Computed values

With ωB97M-V//ωB97X-D3(BJ), we obtain for gaseous CF3OCH3 (name: methyl trifluoromethyl ether) a contribution of oxygen 2p atomic orbitals to the molecular orbital holding the excess electron in the dissociated anion of 53 %, a contribution of carbon 2p atomic orbitals to the molecular orbital holding the excess electron in the dissociated anion of 34 %, a contribution of fluorine 2p atomic orbitals to the molecular orbital holding the excess electron in the dissociated anion of 12 % and an excess-electron orbital RMS radius, dissociated anion of 2.1 Å.